Calculated properties

Formula	Symmetry	Theory	Remark	Top optical phonon [cm-1]
MgCdZn2Se4	Pm	DFT-PBEsol	without LO-TO splitting	296